compound & system & theory & remark & binding energy of F relative to interstitial F at 4.8 Å into the amorphous SiO$_{2}$, positive for bound, E$_{F}$ at the a-HfO$_{2}$ VBM [eV] & E$_{b}$ (positive if bound) vs. interstitial F 4.8 Å into amorphous SiO$_{2}$, E$_{F}$ at mid-gap of amorphous HfO$_{2}$ [eV] \\
\hline
an O vacancy with added F near the interface of amorphous HfO2 on amorphous SiO2 & 0.3 Å into the amorphous HfO2 from interface 1 & r2SCAN & one site in one model; a lower structure may be missing; its depth differs with its charge; not checked against measurements & 2.45 & 3.54 \\